MACE-MPA-0 (machine-learned potential) predicts that TbAgS2 in R-3m has a formation energy of -1.3 eV/atom.
PBEsol predicts that TiMo2SiN2 in P4mm has a formation energy of -0.4 eV/atom.
PBEsol predicts that FeIrPt6 in I4/mmm ((001) biaxial strain, ε = +2%) (remark: doubtful) has a magnetocrystalline anisotropy (positive for an easy axis) of -0.429 meV/atom.
HSE06 gives Ba6SSe3Te2 in C2/m (-0.8% biaxial strain in the (100) plane) a lattice constant a of 20.80 Å, a lattice constant b of 4.716 Å, a lattice constant c of 9.467 Å, a density of 4.951 g/cm³, a mean distance to the nearest neighbour of 3.296 Å and a shortest distance from Ba to its first shell of neighbours of 3.256 Å.